Computed values

## Ru2GeSi(110) [#123], slab thickness = 6.3 Å
PBE results
electron work function: 4.79 eV

## SrSi2(001) [#212], slab thickness = 8.1 Å
revTPSS results
remark: doubtful
electron work function: 3.44 eV

## Ce2NAs(11-20) [#166], slab thickness = 5.6 Å
PBEsol results
electron work function: 3.03 eV

## NbWS3Se, ultrathin sheet
LDA results
remark: doubtful
electron work function: 6.06 eV

## AlSb [#166], ultrathin sheet, 1 ML
rev-vdW-DF2 results
electron work function: 4.41 eV
observed: AlSb (zincblende, F-43m): work function 4.86 eV

## HfTi2N3(110) [#139], slab thickness = 8.7 Å
r2SCAN+rVV10 results
electron work function: 2.42 eV

## Sb3GaSe4Te2 [Cm], sheet, 2 layers
rev-vdW-DF2 results
remark: doubtful
electron work function: 4.97 eV

## InGaTe2(11-20) [#166], slab thickness = 6.3 Å
MS2 results
electron work function: 4.39 eV

## B20 MnSi(001) [#198], slab thickness = 6.7 Å
r2SCAN results
remark: doubtful
electron work function: 4.47 eV

## ScVAl2(110) [#47], slab thickness = 9.1 Å
PBEsol results
electron work function: 3.93 eV

## FeB4 [Pnnm], (010) surface, 7.9 Å film
PBEsol results
electron work function: 5.83 eV

## hcp Pb(0001) [#194], slab thickness = 5.8 Å
PBE results
electron work function: 3.66 eV
observed: Pb (Fm-3m): work function 3.97 eV (photoelectric)

## Hf3TiC2N2(110) [#99], slab thickness = 6.8 Å
PBE results
electron work function: 3.03 eV

## Zr2Si [I4/mcm], (100) surface, 9.8 Å film
PBEsol results
electron work function: 2.93 eV

## NiClI [#160], ultrathin sheet, 2-layer-thick film
PBE+D3(BJ) results
remark: doubtful
electron work function: 4.68 eV

## Ta2VC3(10-10) [#164], slab thickness = 5.4 Å
PBE results
electron work function: 4.20 eV

## fluorite-type NiSi2(111), slab thickness = 15.7 Å
PBEsol results
electron work function: 4.65 eV
observed: NiSi2 (Fm-3m): work function 5.03 eV

## CoNiCu(110) [#107], slab thickness = 3.5 Å
r2SCAN results
electron work function: 4.75 eV

## KTl2Bi(110) [#225], slab thickness = 11.5 Å
PBE+D3 results
remark: doubtful
electron work function: 3.06 eV

## In2Ga3N2As3(100) [#44], slab thickness = 5.8 Å
LDA results
electron work function: 4.76 eV

## Ru, slab model of the (111) surface, thickness of about 11 Å, with substitution of the outermost Ru by Cu
PBE results
electron work function: 4.73 eV

## Mg3Au(0001) [#194], slab thickness = 12.9 Å
LDA results
electron work function: 3.45 eV

## LaNiZnSi(100) [#65], slab thickness = 4.2 Å
r2SCAN results
electron work function: 3.85 eV

## YRh2Ge2(100) [#139], slab thickness = 8.2 Å
r2SCAN results
electron work function: 4.22 eV